Task: estimate the RPBE result for a 3-atom Mn cluster on Pt(111) (lowest form found, unreacted with the surface) (remark: the same calculation in r2SCAN+rVV10 missed its lab check).
Answer: E$_{b}$ = [n E$_{adatom}$/slab − E$_{cluster}$/slab − (n − 1) E$_{slab}$]/n -0.06 eV, adatom detachment energy (one atom, final state an isolated adatom) -0.03 eV and cluster binding energy per atom with respect to atoms in vacuum (> 0 if bound) 3.47 eV

Task: estimate the r2SCAN+rVV10 result for Sb_5 on clean Ge(100)-p(2×2) with buckled dimers (best structure from the search, no reaction with the substrate) (remark: this method missed its lab check; may include a change of the surface itself; the intact adatom is only metastable).
Answer: E$_{b}$ = [n E$_{adatom}$/slab − E$_{cluster}$/slab − (n − 1) E$_{slab}$]/n 0.46 eV and adatom detachment energy (one atom, final state an isolated adatom) -0.03 eV

Q: What does rev-vdW-DF2 give for a 6-atom Fe cluster on α-cristobalite SiO2(101) with 2.4 OSiMe3 and 2.4 OH per nm² (lowest form found, unreacted with the surface) (remark: the same calculation in r2SCAN+rVV10 missed its lab check; may include a change of the surface itself; an atom lies within the surface; includes the cost of raising sunken adatoms to the surface; rests on an intact structure that is metastable against reacting with the surface)?
A: The E$_{b}$ = [n E$_{adatom}$/slab − E$_{cluster}$/slab − (n − 1) E$_{slab}$]/n is 2.21 eV and the adatom detachment energy (one atom, final state an isolated adatom) is 2.76 eV.

Q: What does rev-vdW-DF2 give for aluminum cluster (n = 6) on a monolayer MoTe$_{2}$ support (best structure from the search, no reaction with the substrate) (remark: the same calculation in r2SCAN+rVV10 missed its lab check)?
A: The E$_{b}$ = [n E$_{adatom}$/slab − E$_{cluster}$/slab − (n − 1) E$_{slab}$]/n is 0.90 eV, the adatom detachment energy (one atom, final state an isolated adatom) is 1.76 eV, the formation energy per atom relative to the bulk metal is 1.12 eV, the cluster binding energy per atom with respect to atoms in vacuum (> 0 if bound) is 2.23 eV, the fragmentation energy, N → 4 + 2 atoms, both fragments adsorbed is 2.17 eV and the fragmentation energy, N → 3 + 3 atoms, both fragments adsorbed is 2.87 eV.

Task: estimate the r2SCAN+rVV10 result for a cluster of 5 aluminum atoms on an octahedrally coordinated (1T) HfS$_{2}$ monolayer (best structure from the search, no reaction with the substrate) (remark: this method missed its lab check).
Answer: E$_{b}$ = [n E$_{adatom}$/slab − E$_{cluster}$/slab − (n − 1) E$_{slab}$]/n 0.08 eV, adatom detachment energy (one atom, final state an isolated adatom) 0.02 eV, formation energy per atom relative to the bulk metal 1.28 eV, cluster binding energy per atom with respect to atoms in vacuum (> 0 if bound) 2.46 eV and fragmentation energy, N → 3 + 2 atoms, both fragments adsorbed 0.44 eV

Q: What does rev-vdW-DF2 give for Re_3/GaN(10-10) (clean surface) (best structure from the search, no reaction with the substrate) (remark: the same calculation in r2SCAN+rVV10 missed its lab check; rests on an intact structure that is metastable against reacting with the surface)?
A: The E$_{b}$ = [n E$_{adatom}$/slab − E$_{cluster}$/slab − (n − 1) E$_{slab}$]/n is 1.27 eV and the adatom detachment energy (one atom, final state an isolated adatom) is 1.63 eV.

Task: estimate the RPBE result for Fe_2/RuAl(110) (clean surface) (best structure from the search, no reaction with the substrate) (remark: the same calculation in r2SCAN+rVV10 missed its lab check; its magnetic state differs between methods).
Answer: E$_{b}$ = [n E$_{adatom}$/slab − E$_{cluster}$/slab − (n − 1) E$_{slab}$]/n 0.05 eV, adatom detachment energy (one atom, final state an isolated adatom) 0.10 eV, formation energy per atom relative to the bulk metal 0.65 eV and cluster binding energy per atom with respect to atoms in vacuum (> 0 if bound) 3.62 eV

Task: estimate the r2SCAN+rVV10 result for a 2-atom rhodium nucleus on the clean monoclinic ZrO$_{2}$(-111) surface (best structure from the search, no reaction with the substrate) (remark: this method missed its lab check; rests on an intact structure that is metastable against reacting with the surface).
Answer: E$_{b}$ = [n E$_{adatom}$/slab − E$_{cluster}$/slab − (n − 1) E$_{slab}$]/n 0.66 eV and adatom detachment energy (one atom, final state an isolated adatom) 1.32 eV